Computed values

MoNTi [R3m, No. 160] | LDA | density of states within about 0.2 eV of the Fermi level 0.582 states/eV per atom | mean Fermi velocity 3.596 10⁵ m/s
BiIO₂Sr [Cmcm, No. 63], -1% biaxial strain in the (010) plane | PBEsol (remark: without LO-TO splitting) | highest zone-center phonon 531 cm⁻¹
AsBPSb [R3m, No. 160] | PET-MAD-S 1.6 (machine-learned potential) (remark: without LO-TO splitting) | highest zone-center phonon 798 cm⁻¹
Fe2P-type BaCl₂ | PET-OMAD-S+D3(BJ) (machine-learned potential) | bulk modulus 41 GPa; vs measured: BaCl2 (Pnma): bulk modulus = 47.2 GPa